First-principles data

θ-alumina (space group C2/m, monoclinic), Pd interstitial (Pd_{i}), at the lowest point of the migration energy curve / DFT-PBEsol (remark: not checked against measurements) / lowest eigenvalue of the elastic dipole tensor in charge state 0 (positive for lattice expansion): 13.8 eV / median of the three elastic dipole tensor eigenvalues for the defect with charge 0 (positive when the crystal tends to expand): 23.0 eV / maximum eigenvalue of the elastic dipole tensor P_ij for q = 0 (positive = expansive): 25.3 eV
gaseous Mg(CF3)2, name: bis(trifluoromethyl)magnesium / binary-encounter-Bethe (BEB) theory on Hartree-Fock orbitals with an ωB97M-V threshold (remark: this method missed its lab check; its ionization threshold is unsure) / peak electron-impact TICS: 10.6 Å²
quartz-type germanium dioxide, vacant Ge site (Va_{Ge}), spin magnetic moments of 1 and 0 μB in charge states -1 and -2, respectively, metastable in charge state -1 / DFT-HSE06 (remark: one charge is never the lowest (negative U); the carrier changes its orbital on the way; one vibration describes it poorly; such barriers missed their lab check, and real ones can be far lower) / classical barrier to electron trapping by the defect in charge state -1, from configuration-coordinate curves: 0.11 eV
dissociation step *CHC(O)CC(CH)O → *CHC(O)CCO + *CH on the (100) facet of Ir / harmonic transition-state theory on optB88-vdW//rev-vdW-DF2 (remark: the same calculation in rev-vdW-DF2 missed its lab check on barriers) / 200 °C forward rate constant, log10(k/s⁻¹): 5.2 / 300 °C forward rate constant, log10(k/s⁻¹): 6.7 / 400 °C forward rate constant, log10(k/s⁻¹): 7.7 / log10 of the reverse rate constant in s⁻¹ at 300 °C, per site at unit coverages: 4.8
gallium nitride, Sn–Fe complex (Sn_{Ga}–Fe_{Ga}), charge +1, spin 5/2, about Cs symmetry, nucleus: Ga with 4 N at 1.95 Å, 3.18 Å from the atom with the most spin / DFT-HSE06 / ⁶⁹Ga quadrupole coupling constant: 2.02 MHz / η_Q: 0.02 / integrated spin magnetization in the atom's Voronoi volume: 0.009 electrons / l = 0 projected spin population in the atom's PAW sphere: 0.001 electrons / atomic p spin population ρ_p (PAW sphere): 0.006 electrons / integrated d spin density inside the atomic PAW sphere: 0.004 electrons
InSb:Ge (F-43m, N_Ge = 2.3×10²⁰ cm⁻³, 1.56% of Sb sites), periodically arranged neutral impurities, cell dimensions from r2SCAN+rVV10 for the undoped crystal, no spin-orbit interaction / DFT-r2SCAN (remark: not checked against measurements) / ε_v − ε_F: 0.126 eV / depth of E_F below the CB edge: 0.220 eV
transition state of the gas-phase ligand exchange Ni(CH2CHCH2)Cp + Al(C2H5)3 → Ni(C2H5)Cp + Al(CH2CHCH2)(C2H5)2, step 2 of 2 along the singlet reaction coordinate / ωB97X-D3(BJ) (remark: spin-contaminated) / absolute frequency of the imaginary mode: 127 1/cm / Ni···Al separation in the additional bonding contact between the reactants: 2.70 Å / Ni-Al Mayer bond order (extra bond between the reactants): 0.19 / Ni···C separation in the additional bonding contact between the reactants: 2.19 Å / Ni-C Mayer bond order (extra bond between the reactants): 0.29 / Ni···H separation in the additional bonding contact between the reactants: 1.78 Å
HCOOH(ads) → COOH(ads) + H(ads) on Ru(10-15) with 1.2 nm⁻² of preadsorbed 2,4-dimethylpentadienyl, 1.69 nm² cell, dmpd: 2,4-dimethylpentadienyl / RPBE//rev-vdW-DF2 (remark: the clean surface was searched harder than the layer; the clean surface's cell may differ in width; the clean surface's value is doubtful) / change in transition-state energy from the clean surface, with both energies relative to the gas: 0.17 eV
baddeleyite-type hafnium oxide, Sr–Nb complex (Sr_{Hf}–Nb_{Hf}), charge 0, spin 1/2, about C1 symmetry, nucleus: Nb with 7 O at 1.83 to 2.27 Å, part of the defect, 3.87 Å from the atom with the most spin / DFT-HSE06 (remark: this charge is never the stable one) / integrated spin magnetization in the atom's Voronoi volume: 0.000 electrons
Ga-Zn-O in the amorphous phase (Ga:Zn at. ratio 1:5), O atom (neighbours Ga at 1.83 Å (which has 4 O), Zn at 2.04 Å (4 O), Zn at 2.08 Å (4 O), Zn at 2.23 Å (5 O); 3.88 Å from the defect) at an O vacancy (charge +2; the missing O was bonded to 4 Zn; nearest metals Zn at 1.6 Å, Zn at 1.9 Å, Zn at 2.2 Å, Zn at 2.5 Å and Zn at 3.1 Å) / HSE06 ΔSCF on r²SCAN geometries (remark: not checked against measurements; a learned potential made the glass; includes a lasting rearrangement of the glass; without the cell's charged background, about 0.2 eV higher per unit of positive charge) / ΔBE(O 1s) relative to the O mean in the defect-free film: -0.08 eV
cubic Y2O3 (space group Ia-3), Al on Y's site next to Al on Y's site, charge -1, spin 1/2, on the Y site with 6 O at a mean 2.28 Å and the Y site with 6 O at a mean 2.28 Å, about C1 symmetry, nucleus: Y with 6 O at 2.21 to 2.41 Å, with the most spin / r²SCAN on HSE06 geometries (remark: hardly checked against measurements for such a metal; the orbital term is left out, and may be large; the isotropic part lacks core polarization) / ⁸⁹Y isotropic hyperfine coupling constant: -45.6 MHz / axial component b of the ⁸⁹Y hyperfine tensor (where A∥ = a + 2b): -4.37 MHz
Mo3Si (space group Pm-3n), N trapped at a vacancy of Si / PBEsol on rescaled r²SCAN geometries (remark: not checked against measurements) / log₁₀ c_v for 50% N trapping at 100 °C (c_v in vacancies per host atom): -30.0 / log₁₀ c_v for 50% N trapping at 400 °C (c_v in vacancies per host atom): -16.8 / log₁₀ c_v for 50% N trapping at 800 °C (c_v in vacancies per host atom): -10.7
silicon, Li–Pt complex (Li_{i}–Pt_{Si}), charge -1, spin 1, about Cs symmetry, nucleus: Si with 4 Si at 2.35 to 2.36 Å, 3.82 Å from the atom with the most spin, mean of 2 alike / r²SCAN on HSE06 geometries (remark: the ground state is unsure; sensitive to the k-mesh) / integrated spin magnetization in the atom's Voronoi volume: 0.038 electrons
otherwise bare Si0.5Ge0.5(001)-2×1 surface, biaxially strained by −2.0% to match the in-plane lattice of Si, reaction BCl* → B* + Cl* (decomposition of an adsorbed fragment; the group's Cl moves to a surface Si atom that is two bonds from its site) bridging the two atoms of one dimer (Si and Si), slab model with a 2.36 nm² lateral cell / transition-state theory on HSE06-D3(BJ)//r²SCAN+rVV10 (remark: r2SCAN+rVV10 missed its lab check on barriers; may be too high, as neighbouring dimers tilt alike at a saddle; one random arrangement of the alloy) / log10 of the rate constant in s⁻¹ at 400 °C: 3.9 / log10 of the rate constant in s⁻¹ at 600 °C: 5.9 / log10 of the rate constant in s⁻¹ at 800 °C: 7.1 / log10 of the rate constant in s⁻¹ at 1000 °C: 7.9
low quartz (silica), Na–Zr complex (Na_{i}–Zr_{Si}), charge 0, spin 1/2, about C1 symmetry, nucleus: Si with 4 O at 1.58 to 1.63 Å, 3.32 Å from the atom with the most spin / r²SCAN on HSE06 geometries (remark: this charge is never the stable one) / integrated spin magnetization in the atom's Voronoi volume: 0.001 electrons
amorphous In-Ga-Zn oxide (In:Ga:Zn = 2:3:1), O atom (bonded to 3 In and 1 Ga; 3.30 Å from the defect) at an O vacancy with one H 4.2 Å away (charge -1; as H on metal; the missing O was bonded to 2 In and 2 Ga; the metals nearest to the vacant site are In at 1.6 Å, Zn at 1.8 Å, Ga at 1.9 Å, Ga at 3.1 Å and Ga at 3.6 Å) / HSE06 on r²SCAN geometries (remark: such values missed their lab check; a learned potential made the glass; it may ionize in a larger cell; metals trap two of the electrons, and in HSE06 such forms are almost never as stable as charge +1) / ¹⁷O QCC (C_Q): -1.86 MHz
4H-silicon carbide, P–C complex (P_{Si}–C_{Si}), Si_k–Si_k site pair, M(q = +1) = 0 μ_B, M(q = 0) = 1 μ_B / DFT-r2SCAN (remark: one charge is never the lowest (negative U); from an extrapolated curve; such barriers missed their lab check, and real ones can be far lower) / classical barrier to electron trapping by the defect in charge state +1, from configuration-coordinate curves: 0.29 eV / Marcus barrier height for electron trapping at the defect with charge +1: 0.19 eV / Marcus hole-capture barrier, q = 0: 0.50 eV
bixbyite indium oxide, F–Zr complex (F_{i}–Zr_{In}), charge +1, spin 1/2, on the In site with 6 O at a mean 2.19 Å, about C1 symmetry, nucleus: O with 4 In at 2.13 to 2.23 Å, 2.62 Å from the atom with the most spin / PBEsol on HSE06 geometries (remark: a lower, rearranged state exists) / a_iso(¹⁷O): -8.68 MHz / anisotropic ¹⁷O hyperfine coupling constant b (A∥ = a + 2b): -21.5 MHz / ¹⁷O quadrupole coupling constant: -0.63 MHz / integrated spin magnetization in the atom's Voronoi volume: 0.135 electrons
freestanding (0001)-oriented film of wurtzite ZnO (P63mc, 7 cation layers thick), 2×2 cell, with 2 × (OH⁻ added on the positive face and H⁺ added on the negative face), doped with 1 In for Zn and 1 N for O per 36 Å² cell, dopants in the middle layers / one-shot HSE06 on r²SCAN+rVV10 orbitals and geometries (remark: not checked against measurements; sensitive to the arrangement of H; the k-mesh can miss a band edge) / ionization energy I at the face with positive polarization charge: 4.52 eV / ionisation energy at the polarisation's negative face: 5.37 eV / electron affinity (EA) on the face with positive polarisation charge: 2.58 eV / electron affinity of the negative polar surface: 3.44 eV / calculated band gap (counting any surface states): 1.94 eV
tetragonal SrTiO3(001) with SrO termination, initially bare, after exchange of 0.8 O/nm², each for 2 Cl, reaction O(surface) + Cl2(g) → 2 Cl(surface) + 1/2 O2(g), periodic surface cell, 1.21 nm² in area / RPBE//r²SCAN+rVV10 (remark: not checked against measurements) / cumulative average reaction energy up to this coverage, starting from zero: -2.79 eV
tungsten diselenide, recoil event initiated on the tungsten sublattice, 2H polytype, bonded to 6 Se, 150-atom supercell at 0 K, r2SCAN+rVV10 lattice, recoil along [-1 0.52 0.48 0.11], 36° off a bond direction, passing 0.9 Å from the W atom 3.2 Å ahead / r²SCAN molecular dynamics / peak displacement of the struck atom (6.91 eV recoil): 0.92 Å / peak displacement of the struck atom (11.9 eV recoil): 1.49 Å / peak displacement of the struck atom (17.2 eV recoil): 1.78 Å / peak displacement of the struck atom (20.6 eV recoil): 1.91 Å / peak displacement of the struck atom (24.8 eV recoil): 2.04 Å / peak displacement of the struck atom (29.7 eV recoil): 2.17 Å
Y segregant at the Al-terminated Mo(110)/α-Al2O3(0001) coincidence interface, A = 0.77 nm² per solute, coincidence lattice of 11:4 surface meshes, azimuthal rotation 7.1°, Al2O3 strained by 2.4% and -3.9% / RPBE (remark: the same calculation in r2SCAN missed its lab check; an idealized interface, with no sites tried inside the Al2O3; the cell's two interfaces act on each other across the thin layer) / Rice-Wang change in work of separation per solute atom, solute on the Mo fracture surface (negative if embrittling): 0.22 eV
In vacancy near the pseudomorphic In0.5Ga0.5As/InP(001) interface, 6.7 Å into the InP from interface 1, site bonded to 4 P / DFT-HSE06 (remark: one site in one model; the defect moves or rebonds away from this site; this method missed its lab check) / Fermi contact coupling of 115In at the atom carrying the most spin, charge state +2: 910.9 MHz
gas-phase ion-pair formation e⁻ + Cu(nacnac)(CNMe) → Cu(CNMe)⁻ (as loosely held pieces) + nacnac⁺ (rearranged) + e⁻, CNMe: methyl isocyanide, nacnac: N,N'-dimethyl-2,4-pentanediiminato / PBE0-D3(BJ)//ωB97X-D3(BJ) (remark: not checked against measurements) / E_th (thermochemical, 0 K): 7.72 eV